DFT results

the gas-phase reaction MoOBr3 + SiH4 → Mo(O)HBr2 + SiH3Br by ωB97M-V//PBE0-D3(BJ) (remark: not checked against measurements) => reaction enthalpy at 298 K 10.2 kJ/mol, Gibbs energy of reaction at 298 K and 1 bar 5 kJ/mol, Gibbs energy of reaction at 500 K and 1 bar 0.0 kJ/mol, Gibbs energy of reaction at 700 K and 1 bar -6 kJ/mol